{"formula": "gaseous Zr(NH2)2(NMe2)2", "case": "name: diamidobis(dimethylamido)zirconium", "xc": "B2GP-PLYP-D3(BJ)//ωB97X-D3(BJ)", "remark": "not checked against measurements", "first vertical ionization energy [eV]": 7.79, "adiabatic ionisation potential (AIP) [eV]": 6.93}
{"formula": "gaseous ZrF(OH)2", "case": "name: fluorodihydroxozirconium", "xc": "CCSD(T)//ωB97X-D3(BJ)", "remark": "not checked against measurements", "first vertical ionization energy [eV]": 7.06, "adiabatic ionisation potential (AIP) [eV]": 6.86, "vertical electron affinity (VEA) [eV]": 0.51, "EA_adiab [eV]": 0.60, "anion vertical detachment energy [eV]": 0.91}
{"formula": "gaseous Zr(OiPr)2", "case": "name: diisopropoxozirconium", "xc": "r2SCAN-D4//ωB97X-D3(BJ)", "remark": "not checked against measurements; a ground state's spin is unsure", "first vertical ionization energy [eV]": 5.63, "adiabatic ionisation potential (AIP) [eV]": 5.43, "vertical electron affinity (VEA) [eV]": 0.26, "EA_adiab [eV]": 0.55}
{"formula": "gaseous GeMe(NMe2)", "case": "name: (dimethylamido)(methyl)germanium", "xc": "PBE0-D3(BJ)//ωB97X-D3(BJ)", "remark": "not checked against measurements", "first vertical ionization energy [eV]": 8.12, "adiabatic ionisation potential (AIP) [eV]": 7.73, "EA_adiab [eV]": 0.13, "anion vertical detachment energy [eV]": 0.46}
{"formula": "gaseous Zn(SiCl3)Cl", "case": "name: chloro(trichlorosilyl)zinc", "xc": "B2GP-PLYP-D3(BJ)//ωB97X-D3(BJ)", "remark": "not checked against measurements", "first vertical ionization energy [eV]": 10.50, "adiabatic ionisation potential (AIP) [eV]": 9.87, "vertical electron affinity (VEA) [eV]": 0.15, "EA_adiab [eV]": 1.26, "anion vertical detachment energy [eV]": 2.41}
{"formula": "gaseous InMe(dmae)", "case": "name: (2-dimethylaminoethoxo)(methyl)indium", "xc": "PBE0-D3(BJ)//ωB97X-D3(BJ)", "remark": "not checked against measurements", "first vertical ionization energy [eV]": 6.48, "adiabatic ionisation potential (AIP) [eV]": 5.46, "vertical electron affinity (VEA) [eV]": 0.65, "EA_adiab [eV]": 1.24, "anion vertical detachment energy [eV]": 1.63}
{"formula": "gaseous ZrF2Cl2", "case": "name: dichlorodifluorozirconium", "xc": "PBE0-D3(BJ)//ωB97X-D3(BJ)", "first vertical ionization energy [eV]": 11.88}
{"formula": "gaseous C2H6", "case": "name: ethane", "xc": "PBE0-D3(BJ)//ωB97X-D3(BJ)", "first vertical ionization energy [eV]": 12.20, "adiabatic ionisation potential (AIP) [eV]": 11.20}
{"formula": "gaseous WSF2", "case": "name: difluorosulfidotungsten", "xc": "r2SCAN-D4//ωB97X-D3(BJ)", "remark": "not checked against measurements", "first vertical ionization energy [eV]": 8.69, "adiabatic ionisation potential (AIP) [eV]": 8.60, "vertical electron affinity (VEA) [eV]": 1.22, "EA_adiab [eV]": 1.58, "anion vertical detachment energy [eV]": 1.95}
{"formula": "gaseous APTES", "case": "name: (3-aminopropyl)triethoxysilane", "xc": "PBE0-D3(BJ)//ωB97X-D3(BJ)", "first vertical ionization energy [eV]": 8.56, "adiabatic ionisation potential (AIP) [eV]": 7.65}
{"formula": "gaseous BrF2", "case": "name: bromine difluoride", "xc": "B2GP-PLYP-D3(BJ)//ωB97X-D3(BJ)", "remark": "not checked against measurements", "first vertical ionization energy [eV]": 12.17, "adiabatic ionisation potential (AIP) [eV]": 10.60, "vertical electron affinity (VEA) [eV]": 3.63, "EA_adiab [eV]": 4.55, "anion vertical detachment energy [eV]": 4.75}
{"formula": "gaseous Hf(CH2tBu)Cl3", "case": "name: trichloro(neopentyl)hafnium", "xc": "r2SCAN-D4//ωB97X-D3(BJ)", "remark": "not checked against measurements", "first vertical ionization energy [eV]": 9.35, "adiabatic ionization energy (rearranged cation) [eV]": 8.53, "vertical electron affinity (VEA) [eV]": 0.29, "EA_adiab [eV]": 0.79, "anion vertical detachment energy [eV]": 1.83}
{"formula": "gaseous SiBr2I2", "case": "name: dibromodiiodosilane", "xc": "CCSD(T)//ωB97X-D3(BJ)", "first vertical ionization energy [eV]": 9.62}
{"formula": "gaseous Al(O)H", "case": "name: hydridooxoaluminium", "xc": "PBE0-D3(BJ)//ωB97X-D3(BJ)", "remark": "not checked against measurements", "first vertical ionization energy [eV]": 9.86, "adiabatic ionisation potential (AIP) [eV]": 9.62, "EA_adiab [eV]": 1.13, "anion vertical detachment energy [eV]": 1.76}
{"formula": "gaseous HfH", "case": "name: hafnium monohydride", "xc": "r2SCAN-D4//ωB97X-D3(BJ)", "remark": "not checked against measurements; includes a large, rough spin-orbit shift", "first vertical ionization energy [eV]": 6.84, "adiabatic ionisation potential (AIP) [eV]": 6.78}
{"formula": "gaseous GaCl(NEtMe)", "case": "name: chloro(ethylmethylamido)gallium", "xc": "PBE0-D3(BJ)//ωB97X-D3(BJ)", "remark": "not checked against measurements", "first vertical ionization energy [eV]": 8.22, "vertical electron affinity (VEA) [eV]": 1.51, "EA_adiab [eV]": 2.25, "anion vertical detachment energy [eV]": 2.82}